Relaxed structures from a DFT study of these cases:
- Sc in place of one Ru atom in the top plane of the Al/Ru-terminated RuAl(110) surface
- Sc in place of one Ru atom 2.1 Å below the Al/Ru-terminated RuAl(110) surface
- Sc in place of one Ru atom 4.2 Å below the Al/Ru-terminated RuAl(110) surface

They can include metastable forms, forms that only their symmetry keeps from distorting, and reference structures, such as a clean host or a free molecule. Many lattices were held, and may come from another functional. Learned potentials proposed many of the starting structures, and made any amorphous part.

A slab (36 Al, 35 Ru and 1 Sc atoms), relaxed in rev-vdW-DF2 with the first 24 atoms held:
72
Lattice="8.9748 0 0 -2.9916 8.4615 0 0 0 24.1" pbc="T T F"
Ru 4.487 0 5.5
Al 1.994 0.705 5.5
Ru -0.499 1.41 5.5
Al 5.983 2.115 5.5
Ru 3.49 2.821 5.5
Al 0.997 3.526 5.5
Ru -1.496 4.231 5.5
Al 4.986 4.936 5.5
Ru 2.493 5.641 5.5
Al 0 6.346 5.5
Ru -2.493 7.051 5.5
Al 3.989 7.756 5.5
Al 0 0 7.615
Ru 6.482 0.705 7.615
Al 3.989 1.41 7.615
Ru 1.496 2.115 7.615
Al -0.997 2.821 7.615
Ru 5.485 3.526 7.615
Al 2.992 4.231 7.615
Ru 0.499 4.936 7.615
Al -1.994 5.641 7.615
Ru 4.487 6.346 7.615
Al 1.994 7.051 7.615
Ru -0.499 7.756 7.615
Al 1.994 0.705 9.701
Ru -0.499 1.418 9.725
Al 5.98 2.117 9.711
Ru 3.488 2.825 9.721
Al 0.998 3.532 9.715
Ru 7.479 4.227 9.725
Al 4.986 4.936 9.705
Ru 2.493 5.644 9.725
Al -0.001 6.34 9.715
Ru -2.491 7.046 9.721
Al 3.992 7.755 9.711
Ru 1.496 8.453 9.725
Ru 6.482 0.705 11.814
Al 3.992 1.421 11.828
Ru 1.492 2.105 11.82
Ru 5.477 3.538 11.819
Ru 0.499 4.935 11.844
Ru 4.496 6.333 11.819
Ru -0.495 7.765 11.82
Al 5.98 8.45 11.828
Al 7.969 2.836 11.857
Al 2.981 4.236 11.856
Al -1.984 5.634 11.857
Al 2.003 7.035 11.856
Ru 4.478 0.011 13.917
Al 1.994 0.705 13.948
Ru -0.489 1.398 13.917
Al 5.985 2.114 13.907
Ru 3.488 2.814 13.937
Al 1.006 3.498 13.902
Al 4.986 4.935 13.949
Al -0.008 6.372 13.903
Ru -2.491 7.057 13.937
Al 3.987 7.756 13.907
Ru -1.461 4.248 14.041
Ru 2.459 5.622 14.039
Ru 6.481 0.704 16.028
Al 7.958 2.649 16.021
Ru 5.577 3.48 16.042
Ru 4.394 6.39 16.042
Al 2.013 7.22 16.02
Al 0.01 0.001 16.058
Al 3.979 1.408 16.058
Ru 1.477 2.217 16.053
Al 3.196 4.146 16.062
Al 6.775 5.724 16.063
Ru -0.481 7.654 16.053
Sc 0.498 4.934 16.435

A slab (36 Al, 35 Ru and 1 Sc atoms), relaxed in rev-vdW-DF2 with the first 24 atoms held:
72
Lattice="8.9748 0 0 -2.9916 8.4615 0 0 0 24.1" pbc="T T F"
Ru 4.487 0 5.5
Al 1.994 0.705 5.5
Ru -0.499 1.41 5.5
Al 5.983 2.115 5.5
Ru 3.49 2.821 5.5
Al 0.997 3.526 5.5
Ru -1.496 4.231 5.5
Al 4.986 4.936 5.5
Ru 2.493 5.641 5.5
Al 0 6.346 5.5
Ru -2.493 7.051 5.5
Al 3.989 7.756 5.5
Al 0 0 7.615
Ru 6.482 0.705 7.615
Al 3.989 1.41 7.615
Ru 1.496 2.115 7.615
Al -0.997 2.821 7.615
Ru 5.485 3.526 7.615
Al 2.992 4.231 7.615
Ru 0.499 4.936 7.615
Al -1.994 5.641 7.615
Ru 4.487 6.346 7.615
Al 1.994 7.051 7.615
Ru -0.499 7.756 7.615
Ru 4.48 0.022 9.712
Al 1.984 0.7 9.718
Ru -0.499 1.41 9.717
Al 5.993 2.12 9.718
Ru 3.497 2.798 9.712
Al 0.999 3.529 9.717
Ru -1.497 4.235 9.716
Al 4.98 4.936 9.718
Ru 2.493 5.641 9.72
Al 0.006 6.346 9.718
Ru -2.492 7.047 9.716
Al 3.987 7.753 9.717
Al 0 0.004 11.832
Ru 6.479 0.705 11.832
Ru 1.498 2.115 11.832
Al 7.977 2.816 11.832
Ru 5.485 3.525 11.833
Al 3.01 4.181 11.769
Al -1.995 5.641 11.843
Al 1.975 7.101 11.769
Ru -0.499 7.756 11.833
Al 3.989 1.41 11.899
Ru 0.53 4.946 11.879
Ru 4.455 6.336 11.879
Al 2.01 0.701 13.935
Al 5.968 2.119 13.935
Al 0.947 3.403 13.95
Al 5.138 4.881 13.947
Al -0.151 6.401 13.947
Ru -0.499 1.41 13.953
Ru 3.455 2.931 13.992
Ru -1.442 4.222 13.951
Ru 6.428 7.06 13.951
Al 4.039 7.879 13.95
Ru 1.531 8.351 13.992
Sc 2.493 5.641 14.204
Ru 0.659 5.009 15.981
Ru 4.327 6.273 15.981
Ru 6.495 0.778 16.062
Al 3.989 1.41 16.083
Ru 1.483 2.042 16.061
Al -0.933 2.879 16.085
Ru 5.522 3.503 16.069
Al -1.994 5.641 16.054
Ru -0.536 7.779 16.069
Al 5.919 8.402 16.085
Al 3.046 4.009 16.431
Al 1.941 7.273 16.43

A slab (36 Al, 35 Ru and 1 Sc atoms), relaxed in rev-vdW-DF2 with the first 24 atoms held:
72
Lattice="8.9748 0 0 -2.9916 8.4615 0 0 0 24.1" pbc="T T F"
Ru 4.487 0 5.5
Al 1.994 0.705 5.5
Ru -0.499 1.41 5.5
Al 5.983 2.115 5.5
Ru 3.49 2.821 5.5
Al 0.997 3.526 5.5
Ru -1.496 4.231 5.5
Al 4.986 4.936 5.5
Ru 2.493 5.641 5.5
Al 0 6.346 5.5
Ru -2.493 7.051 5.5
Al 3.989 7.756 5.5
Al 0 0 7.615
Ru 6.482 0.705 7.615
Al 3.989 1.41 7.615
Ru 1.496 2.115 7.615
Al -0.997 2.821 7.615
Ru 5.485 3.526 7.615
Al 2.992 4.231 7.615
Ru 0.499 4.936 7.615
Al -1.994 5.641 7.615
Ru 4.487 6.346 7.615
Al 1.994 7.051 7.615
Ru -0.499 7.756 7.615
Al 5.96 2.182 9.62
Al 4.013 7.69 9.621
Al 1.994 0.705 9.728
Ru 3.487 2.825 9.728
Al 0.993 3.525 9.718
Ru -1.497 4.237 9.729
Ru 2.495 5.634 9.729
Al 0.004 6.346 9.718
Ru -2.49 7.046 9.728
Ru 4.538 0.018 9.789
Ru 8.426 1.392 9.789
Al 4.986 4.936 9.755
Sc 6.482 0.705 11.922
Al 3.826 1.462 11.862
Ru 1.451 2.132 11.855
Al -0.937 2.951 11.867
Ru 5.518 3.414 11.875
Al 3.008 4.232 11.864
Ru 0.499 4.936 11.866
Al 6.964 5.638 11.864
Ru 4.454 6.457 11.875
Al 1.935 6.921 11.866
Ru -0.454 7.738 11.855
Al -2.829 8.409 11.862
Ru 4.581 0.038 13.905
Ru 8.382 1.371 13.905
Al 1.994 0.704 13.974
Ru 3.48 2.826 13.984
Al 0.983 3.495 13.991
Ru -1.491 4.249 13.986
Al 4.986 4.935 13.985
Ru 2.489 5.621 13.987
Al 0.014 6.375 13.991
Ru -2.483 7.044 13.983
Al 5.947 2.232 14.155
Al 4.025 7.639 14.155
Ru 6.482 0.705 16.119
Al 4 1.42 16.093
Ru 1.507 2.09 16.093
Al -0.987 2.814 16.092
Al 2.962 4.202 16.11
Ru 0.499 4.936 16.072
Al -1.966 5.667 16.109
Al 1.985 7.058 16.091
Ru -0.511 7.778 16.093
Al 5.971 8.449 16.092
Ru 5.482 3.583 16.164
Ru 4.489 6.286 16.163
